Simulation summary

Formula & Case & Functional & Remark & Result \\
\hline
pristine C54 TiSi$_2$(001) & F atom (in F4Mo; bonded to Mo; one of 2 alike) of reacted MoF6 (split into F4Mo (on Si and Ti) and 2 × F (on Ti)), areal coverage of 0.64 per square nanometer & r²SCAN+rVV10 & the thin slab distorts; the surface is metastable, as it has a lower form; other products may be lower & r(F-Mo) 1.89 Å; height h above the top non-H atom of the adsorbate-free slab 2.6 Å \\
formation of the GaClI⁺/Cl⁻ ion pair in electron collisions with free GaCl$_2$I molecules & - & r²SCAN-D4//ωB97X-D3(BJ) & not checked against measurements & thermochemical onset at 0 K 8.27 eV \\
am-InGaZnO$_4$ & Ga atom (bonded to 4 O; 2.65 Å from the defect) at an O vacancy (charge 0; the missing O was bonded to 1 In, 1 Ga and 1 Zn; nearest metals Zn at 1.7 Å, Ga at 1.7 Å, In at 2.5 Å, Ga at 2.6 Å and In at 2.9 Å) & HSE06 on r²SCAN geometries & such values missed their lab check; a learned potential made the glass; includes a lasting rearrangement of the glass & NQCC C_Q for Ga-71 20.0 MHz \\
hydrogenated amorphous silicon carbonitride (SiCN:H) with 39% H (modelled as Si36N22C28H54) & reaction Si-N + CH3OH → Si-OCH3 + H-N of one molecule with one Si-N bond, at one 1.77 Å bond picked for a low transition state, with the attacked Si bonded to 2 N and 2 C, and the leaving N to 1 H and 2 Si at angles of 116° and 118° to the bond, in the product & r²SCAN+rVV10 & the glass is a bond-switching model; the attacked bond doesn't fully break & r(Si_attacked–N_leaving) 2.18 Å; distance between the attacked Si and the O of the molecule 1.70 Å; distance between the attacking molecule's oxygen and the transferring hydrogen 2.57 Å; internuclear distance r from the migrating H to the leaving-group N 1.02 Å \\
vacuum-separated ZrO$_2$ (001) slab containing 4 cation planes and constructed from the non-centrosymmetric orthorhombic structure (space group Pca2_1) & polar along c, each face carrying 2 H$_2$O per 27 Å² cell, with 1 H⁺ fewer on the positive face and 1 more on the negative face & PBEsol on r²SCAN+rVV10 geometries & not checked against measurements; rough, as the bare film leaves this phase & total adsorption energy E$_{ads}$ of H$_2$O per cell, referenced to the clean film (negative = exothermic) -5.639 eV \\
gaseous BMe2(NMe2) & name: (dimethylamino)dimethylborane & binary-encounter-Bethe (BEB) theory on Hartree-Fock orbitals with an ωB97M-V threshold & not checked against measurements & σ$_{ion}$ (total, electron impact, 10 eV) 0.154 Å²; σ$_{ion}$ (total, electron impact, 12 eV) 0.493 Å²; σ$_{ion}$ (total, electron impact, 15 eV) 1.54 Å²; σ$_{ion}$ (total, electron impact, 20 eV) 4.92 Å²; σ$_{ion}$ (total, electron impact, 30 eV) 10.0 Å²; σ$_{ion}$ (total, electron impact, 50 eV) 14.4 Å² \\
Si-O hydrolysis step in acidic wet etching of SiO$_2$ (modeled by the SiF$_3$-OSi(OH)$_3$ cluster) with aqueous H$_3$O⁺ & associative pathway, 3 additional explicit waters, etchant concentration 1 mol/L & ωB97M-V/C-PCM//B3LYP-D4 & this method missed its lab check; probably too high, as the hydronium must stay beside the bond & Gibbs energy of activation at 25 °C taken as the largest increase from the reactants or any preceding minimum 83.0 kJ/mol; log10 of the per-bond transition state theory rate in s⁻¹ at 25 °C in 1 M etchant -1.8 \\
gas-phase dissociation HfCl2(OEt)⁻ → HfCl2⁻ + OEt & - & ωB97M-V//ωB97X-D3(BJ) & not checked against measurements; a structure keeps a stray imaginary mode & D(0 K) 4.76 eV \\